{"compound": "IrCl3(a) → IrCl2(a) + Cl(a) on the Ir(111) surface with a preadsorbed boron density of 21.3 atoms/nm²", "system": "periodic surface cell of 1.03 square nanometres", "method": "harmonic transition-state theory on optB88-vdW//rev-vdW-DF2", "remark": "the same calculation in rev-vdW-DF2 missed its lab check on clean surfaces' barriers; the surface itself rearranges; it may split as it lands; the barrier may be too high, as the path starts above the reactants' lowest state; the saddle has no imaginary mode on a rigid slab; the search may have missed a lower arrangement of the layer; may be too fast, as any rise to the separated fragments isn't counted", "log10 of the forward rate constant in s⁻¹ (200 °C)": 9.4, "log10 of the forward rate constant in s⁻¹ (300 °C)": 9.9, "log10 of the forward rate constant in s⁻¹ (400 °C)": 10.3}
{"compound": "*CHCCC → *CCCC + *H on the Al/Ru-terminated RuAl(110) facet", "method": "harmonic transition-state theory on r2SCAN+rVV10//rev-vdW-DF2", "remark": "the same calculation in rev-vdW-DF2 missed its lab check on barriers; the slab's lower magnetic state isn't used", "log10 of the forward rate constant in s⁻¹ (200 °C)": 7.5, "log10 of the forward rate constant in s⁻¹ (300 °C)": 8.5, "log10 of the forward rate constant in s⁻¹ (400 °C)": 9.3, "log10 of the backward rate constant in s⁻¹ (300 °C, per site at unit coverages)": 6.3}
{"compound": "reaction Rh(acac)(cod)* → Rh(CH3C(O)CHC(CH2)O)(cod)* + H* on Rh(211) precovered with 7.9 NH per nm²", "system": "1.78 nm² cell, acac: acetylacetonate, cod: 1,5-cyclooctadiene", "method": "harmonic transition-state theory on RPBE//rev-vdW-DF2", "remark": "may be too fast, as any rise to the separated fragments isn't counted; the reactant is unbound in this method, so this means little", "log10 of the forward rate constant in s⁻¹ (200 °C)": -1.5, "log10 of the forward rate constant in s⁻¹ (300 °C)": 0.8, "log10 of the forward rate constant in s⁻¹ (400 °C)": 2.5}
{"compound": "N2H4* dissociation to NH2NH* + H* on N(CH3)2/Mo(110) with 2.7 N(CH3)2 species/nm²", "system": "1.12 nm² surface supercell", "method": "harmonic transition-state theory on optB88-vdW//rev-vdW-DF2", "remark": "the same calculation in rev-vdW-DF2 missed its lab check on clean surfaces' barriers", "log10 of the forward rate constant in s⁻¹ (200 °C)": 9.2, "log10 of the forward rate constant in s⁻¹ (300 °C)": 9.8, "log10 of the forward rate constant in s⁻¹ (400 °C)": 10.3, "log10 of the backward rate constant in s⁻¹ (300 °C, per site at unit coverages)": -3.4}
{"compound": "ALD surface step RuCl4* + Si* → RuCl3* + SiCl* on Ru(0001) with 11.8 nm⁻² of preadsorbed Si", "system": "1.02 nm² surface supercell", "method": "harmonic transition-state theory on RPBE//rev-vdW-DF2", "remark": "it may split as it lands; the layer has a lower arrangement that the search missed; the barrier may be too high, as the path starts above the reactants' lowest state; the surface itself rearranges; a lower path, on which other bonds change too, may exist; only an estimate, as no saddle converged; may be too fast, as any rise to the separated fragments isn't counted", "log10 of the forward rate constant in s⁻¹ (200 °C, per site at unit coverages)": -1.6, "log10 of the forward rate constant in s⁻¹ (300 °C, per site at unit coverages)": 1.1, "log10 of the forward rate constant in s⁻¹ (400 °C, per site at unit coverages)": 3.0}